Calculated properties

[PET-OMat-S (machine-learned potential)] manganese iron nickel germanide (MnFeNi2Ge2) in #187, superlattice period 2 + 2: energy of formation = -0.20 eV/atom
[DFT (PBEsol)] Nb4CNO2 in #166, superlattice period 2 + 2: density = 8.027 g/cm³, mean distance to the nearest neighbour = 2.175 Å, lattice constant a = 3.193 Å, lattice constant c = 60.40 Å, mean distance from C to its 6 nearest neighbours = 2.143 Å, mean distance from N to its 6 nearest neighbours = 2.119 Å
[HSE06@PBE] tungsten selenide (WSe2), 2D sheet, parallel-stacked bilayer, Se on top of W (remark: doubtful: the step to a band edge, which was taken from another method's bands, may not hold here): electron affinity = 3.35 eV
[PBE+D3(BJ)] indium gallium selenide (InGaSe2), 2D sheet, parallel-stacked bilayer, Se on top of In (remark: doubtful): ionization energy = 5.74 eV
[DFT (PBE)] tungsten oxide (WO2), 2D sheet, untwisted bilayer, O facing a hollow of the other layer: electron affinity = 5.09 eV
[DFT (PBEsol)] zirconium niobium nitride (ZrNbN2) in #187: density of states within about 0.4 eV of the Fermi level = 0.386 states/eV per atom
[PET-OMat-S (machine-learned potential)] SnPbSeTe in #123: energy of formation = -0.39 eV/atom
[MACE-MPA-0 (machine-learned potential)] yttrium lutetium oxide (YLuO3) in #164, superlattice period 2 + 2: elastic constant C44 = 87.33 GPa, Poisson's ratio (Hill average) = 0.347, longitudinal speed of sound in a polycrystal = 5.404 km/s, transverse speed of sound in a polycrystal = 2.614 km/s, elastic Debye temperature = 369.5 K